Calculated properties

When Au4PtCr3 in P2/m (+2.4% uniaxial deformation along [100]) is calculated with HSE06, the magnetic moment per atom is 0.00 μB per atom. We ran SCAN+rVV10 on Fe4TiMg in F-43m (-0.5% uniaxial deformation along [111]) (remark: doubtful) and found that its magnetic moment per atom is 1.09 μB per atom.